The (100) surface of In2GaP2As (#119) (6.1 Å film) was studied in LDA, where its CBM depth below vacuum equals 4.89 eV. The (100) surface of AlB2P2As (#5) (5.1 Å film) was studied in vdW-DF3-opt1, where its CBM depth below vacuum equals 5.03 eV.